Simulation summary

calcium silicide (CaSi2) in R-3m, Si-on-Ca antisite (Si_Ca) by PBEsol + dilute-defect thermodynamics (remark: not checked against measurements) => effective (Arrhenius) formation energy at 300 °C (stoichiometric crystal) 1.27 eV, effective (Arrhenius) formation energy at 300 °C (0.2 at.% excess Ca) 4.49 eV, effective (Arrhenius) formation energy at 300 °C (0.2 at.% excess Si) 0.00 eV
Al4Ca in I4/mmm, interstitial Ca, Ca-Ca dumbbell on Ca's site, oriented about ⟨001⟩ by RPBE + dilute-defect thermodynamics (remark: not checked against measurements) => effective (Arrhenius) formation energy at 300 °C (stoichiometric crystal) 3.69 eV, effective (Arrhenius) formation energy at 300 °C (0.2 at.% excess Al) 4.19 eV, effective (Arrhenius) formation energy at 300 °C (0.2 at.% excess Ca) 1.50 eV
cobalt silicide (CoSi) in P213, Si-on-Co antisite (Si_Co) by RPBE + dilute-defect thermodynamics (remark: not checked against measurements) => effective (Arrhenius) formation energy at 300 °C (stoichiometric crystal) 3.68 eV, effective (Arrhenius) formation energy at 300 °C (0.2 at.% excess Co) 4.82 eV, effective (Arrhenius) formation energy at 300 °C (0.2 at.% excess Si) 1.39 eV
calcium silicide (CaSi) in Cmcm, Si monovacancy (V_Si) by r2SCAN + dilute-defect thermodynamics (remark: this method missed its lab check on diffusion in compounds; uses lower magnetic states in which it wasn't relaxed) => effective (Arrhenius) formation energy at 300 °C (stoichiometric crystal) 1.41 eV, effective (Arrhenius) formation energy at 300 °C (0.2 at.% excess Ca) 0.00 eV, effective (Arrhenius) formation energy at 300 °C (0.2 at.% excess Si) 2.57 eV
titanium silicide (TiSi2) in Fddd, Si monovacancy (V_Si), a shortest, b intermediate, c longest by RPBE + dilute-defect thermodynamics (remark: the same calculation in r2SCAN missed its lab check on diffusion in compounds) => effective (Arrhenius) formation energy at 300 °C (stoichiometric crystal) 2.33 eV, effective (Arrhenius) formation energy at 300 °C (0.2 at.% excess Si) 3.27 eV, effective (Arrhenius) formation energy at 300 °C (0.2 at.% excess Ti) 1.56 eV
molybdenum silicide (Mo5Si3) in I4/mcm, interstitial Si (Si_i), Si-Si dumbbell on the Si site, approximately along ⟨001⟩ by r2SCAN + dilute-defect thermodynamics (remark: not checked against measurements) => effective (Arrhenius) formation energy at 300 °C (stoichiometric crystal) 4.94 eV, effective (Arrhenius) formation energy at 300 °C (0.2 at.% excess Mo) 5.65 eV, effective (Arrhenius) formation energy at 300 °C (0.2 at.% excess Si) 3.88 eV
Al2Y in Fd-3m, Y vacancy by r2SCAN + dilute-defect thermodynamics (remark: this method missed its lab check on diffusion in compounds) => effective (Arrhenius) formation energy at 300 °C (stoichiometric crystal) 1.68 eV, effective (Arrhenius) formation energy at 300 °C (0.2 at.% excess Al) 0.49 eV, effective (Arrhenius) formation energy at 300 °C (0.2 at.% excess Y) 3.08 eV
intermetallic Ni2Al3 in P-3m1, Ni-on-Al antisite (Ni_Al), Wyckoff site with 2 equivalent positions per conventional cell, oriented site-symmetry symbol 3m. by r2SCAN + dilute-defect thermodynamics (remark: not checked against measurements) => effective (Arrhenius) formation energy at 300 °C (stoichiometric crystal) 2.62 eV, effective (Arrhenius) formation energy at 300 °C (0.2 at.% excess Al) 3.19 eV, effective (Arrhenius) formation energy at 300 °C (0.2 at.% excess Ni) 1.68 eV
intermetallic OsAl in Pm-3m, interstitial Al (Al_i), Al-Al dumbbell on the Al site, approximately along ⟨110⟩ by PBEsol + dilute-defect thermodynamics (remark: not checked against measurements; uses lower magnetic states in which it wasn't relaxed) => effective (Arrhenius) formation energy at 300 °C (stoichiometric crystal) 5.88 eV, effective (Arrhenius) formation energy at 300 °C (0.2 at.% excess Al) 5.33 eV, effective (Arrhenius) formation energy at 300 °C (0.2 at.% excess Os) 6.44 eV
intermetallic Mo3Al in Pm-3n, Al-on-Mo antisite (Al_Mo) by r2SCAN + dilute-defect thermodynamics (remark: not checked against measurements) => effective (Arrhenius) formation energy at 300 °C (stoichiometric crystal) 1.36 eV, effective (Arrhenius) formation energy at 300 °C (0.2 at.% excess Al) 0.00 eV, effective (Arrhenius) formation energy at 300 °C (0.2 at.% excess Mo) 2.73 eV
hafnium silicide (HfSi) in Pnma, interstitial Hf (Hf_i), hafnium split-interstitial pair on the hafnium sublattice, minimum-energy dumbbell found by RPBE + dilute-defect thermodynamics (remark: not checked against measurements) => effective (Arrhenius) formation energy at 300 °C (stoichiometric crystal) 8.93 eV, effective (Arrhenius) formation energy at 300 °C (0.2 at.% excess Hf) 6.93 eV, effective (Arrhenius) formation energy at 300 °C (0.2 at.% excess Si) 10.37 eV
Al3Y in P63/mmc, Y on Al's site by PBEsol + dilute-defect thermodynamics (remark: not checked against measurements) => effective (Arrhenius) formation energy at 300 °C (stoichiometric crystal) 2.50 eV, effective (Arrhenius) formation energy at 300 °C (0.2 at.% excess Al) 4.10 eV, effective (Arrhenius) formation energy at 300 °C (0.2 at.% excess Y) 0.00 eV
Zr4Al3 in P6/mmm, Al vacancy by PBEsol + dilute-defect thermodynamics (remark: the same calculation in r2SCAN missed its lab check on diffusion in compounds) => effective (Arrhenius) formation energy at 300 °C (stoichiometric crystal) 2.05 eV, effective (Arrhenius) formation energy at 300 °C (0.2 at.% excess Al) 2.86 eV, effective (Arrhenius) formation energy at 300 °C (0.2 at.% excess Zr) 1.24 eV
hafnium silicide (HfSi2) in Cmcm, Si-on-Hf antisite (Si_Hf) by RPBE + dilute-defect thermodynamics (remark: not checked against measurements) => effective (Arrhenius) formation energy at 300 °C (stoichiometric crystal) 1.45 eV, effective (Arrhenius) formation energy at 300 °C (0.2 at.% excess Hf) 3.15 eV, effective (Arrhenius) formation energy at 300 °C (0.2 at.% excess Si) 0.60 eV
Pt2Si in I4/mmm, Si vacancy by r2SCAN + dilute-defect thermodynamics (remark: this method missed its lab check on diffusion in compounds) => effective (Arrhenius) formation energy at 300 °C (stoichiometric crystal) 1.16 eV, effective (Arrhenius) formation energy at 300 °C (0.2 at.% excess Pt) 0.00 eV, effective (Arrhenius) formation energy at 300 °C (0.2 at.% excess Si) 3.10 eV
intermetallic IrAl in Pm-3m, interstitial Al (Al_i), Al–Ir split dumbbell centred on an Ir lattice site, aligned close to ⟨110⟩ by PBEsol + dilute-defect thermodynamics (remark: not checked against measurements; pairs of vacancies form at almost no cost in this crystal) => effective (Arrhenius) formation energy at 300 °C (stoichiometric crystal) 8.61 eV, effective (Arrhenius) formation energy at 300 °C (0.2 at.% excess Al) 8.50 eV, effective (Arrhenius) formation energy at 300 °C (0.2 at.% excess Ir) 8.72 eV
tungsten silicide (W5Si3) in I4/mcm, W_Si–Si_i defect pair, most stable configuration found by PBEsol + dilute-defect thermodynamics (remark: not checked against measurements) => effective (Arrhenius) formation energy at 300 °C (stoichiometric crystal) 5.29 eV, effective (Arrhenius) formation energy at 300 °C (0.2 at.% excess Si) 5.85 eV, effective (Arrhenius) formation energy at 300 °C (0.2 at.% excess W) 5.07 eV
intermetallic Al6Re in Cmcm, Al monovacancy (V_Al), ..m site of multiplicity 8 by r2SCAN + dilute-defect thermodynamics (remark: this method missed its lab check on diffusion in compounds) => effective (Arrhenius) formation energy at 300 °C (stoichiometric crystal) 2.28 eV, effective (Arrhenius) formation energy at 300 °C (0.2 at.% excess Al) 2.46 eV, effective (Arrhenius) formation energy at 300 °C (0.2 at.% excess Re) 2.00 eV
intermetallic Al8Mo3 in C2/m, Mo monovacancy (V_Mo), 2-fold Wyckoff position with site symmetry 2/m, cell angle β = 101° by r2SCAN + dilute-defect thermodynamics (remark: this method missed its lab check on diffusion in compounds; uses lower magnetic states in which it wasn't relaxed) => effective (Arrhenius) formation energy at 300 °C (stoichiometric crystal) 1.87 eV, effective (Arrhenius) formation energy at 300 °C (0.2 at.% excess Al) 0.31 eV, effective (Arrhenius) formation energy at 300 °C (0.2 at.% excess Mo) 3.24 eV
intermetallic Al3Zr in Pm-3m, Al-on-Zr antisite (Al_Zr) by PBEsol + dilute-defect thermodynamics (remark: not checked against measurements) => effective (Arrhenius) formation energy at 300 °C (stoichiometric crystal) 1.58 eV, effective (Arrhenius) formation energy at 300 °C (0.2 at.% excess Al) 0.56 eV, effective (Arrhenius) formation energy at 300 °C (0.2 at.% excess Zr) 2.43 eV
titanium silicide (TiSi) in Pnma, Ti_Si–Si_i defect pair, most stable configuration found by r2SCAN + dilute-defect thermodynamics (remark: not checked against measurements; uses lower magnetic states in which it wasn't relaxed) => effective (Arrhenius) formation energy at 300 °C (stoichiometric crystal) 6.00 eV, effective (Arrhenius) formation energy at 300 °C (0.2 at.% excess Si) 7.85 eV, effective (Arrhenius) formation energy at 300 °C (0.2 at.% excess Ti) 4.31 eV
zirconium silicide (ZrSi) in Cmcm, interstitial Si (Si_i), in an interstitial hole (non-split), lowest formation energy among the sites found by RPBE + dilute-defect thermodynamics (remark: not checked against measurements) => effective (Arrhenius) formation energy at 300 °C (stoichiometric crystal) 4.35 eV, effective (Arrhenius) formation energy at 300 °C (0.2 at.% excess Si) 2.91 eV, effective (Arrhenius) formation energy at 300 °C (0.2 at.% excess Zr) 6.45 eV
titanium silicide (Ti5Si3) in P63/mcm, interstitial Ti (Ti_i), in an interstitial hole (non-split), lowest formation energy among the sites found by PBEsol + dilute-defect thermodynamics (remark: not checked against measurements) => effective (Arrhenius) formation energy at 300 °C (stoichiometric crystal) 2.62 eV, effective (Arrhenius) formation energy at 300 °C (0.2 at.% excess Si) 3.49 eV, effective (Arrhenius) formation energy at 300 °C (0.2 at.% excess Ti) 2.08 eV
intermetallic Cu2Al3 in P-3m1, interstitial Al (Al_i), in an interstitial hole (non-split), lowest formation energy among the sites found by r2SCAN + dilute-defect thermodynamics (remark: not checked against measurements) => effective (Arrhenius) formation energy at 300 °C (stoichiometric crystal) 1.46 eV, effective (Arrhenius) formation energy at 300 °C (0.2 at.% excess Al) 1.36 eV, effective (Arrhenius) formation energy at 300 °C (0.2 at.% excess Cu) 1.52 eV